Calculated properties

With DFT (PBEsol), we obtain for HfVS4 [P21/m, No. 11] a min. optical phonon freq. at Γ (imag. as negative) of 51.89 cm^-1.
Calculations on CrFeCoCd [F-43m, No. 216] with PET-OMat-S (machine-learned potential) yield a min. optical phonon freq. at Γ (imag. as negative) of 120.8 cm^-1.
With DFT (r2SCAN), we obtain for MgZnO2 [P3m1, No. 156] (under an applied pressure of 15 GPa) a min. optical phonon freq. at Γ (imag. as negative) of 139.1 cm^-1, a direction-averaged optical dielectric constant of 3.382 and a direction-averaged n(0) of 1.839.
Calculations on VPbO4 [Cmmm, No. 65] with PET-OMat-S (machine-learned potential) (remark: not the ground state) yield a min. optical phonon freq. at Γ (imag. as negative) of 93.38 cm^-1.